First-principles data

LiAlSiS4 [I-4]; DD-RSH-CAM; theoretical smallest direct gap 5.447 eV
TaKSe2 [P6_3/mmc]; HSE06; theoretical smallest direct gap 1.525 eV; hole mass (harmonic mean over directions) 0.501 m_e
C16H11BrO [P2_1/c], pressure: 1.5 GPa; r2SCAN+D3(BJ) (remark: doubtful); mean electron effective mass 5.45 electron masses
CoSr2SbO6 [I4/m]; r2SCAN (remark: not the ground state); largest spin moment on one atom 3.060 μB
CuNi2Co2 [R3m]; MACE-MPA-0 (machine-learned potential); elastic constant C44 73.96 GPa; Poisson's ratio (Hill average) 0.294; longitudinal speed of sound in a polycrystal 5.873 km/s; transverse speed of sound in a polycrystal 3.170 km/s; elastic Debye temperature 471.4 K
Al3Co2W3 [P-62m], (11-20) biaxial strain, ε = -2.4%; PBEsol; density of states within about 0.2 eV of the Fermi level 0.651 states/eV per atom; energy relative to the unstrained cell 12.40 meV/atom; mean in-plane stress, positive in tension -5.466 GPa
CoRb2F4 [I4/mmm], collinear AFM, moments changing sign from one (110) plane to the next; PBEsol; volume 16.5 Å³ per atom
NiCo3Ir [Imm2], (010) biaxial strain, ε = -1%; HSE06; theoretical band gap 0.00 eV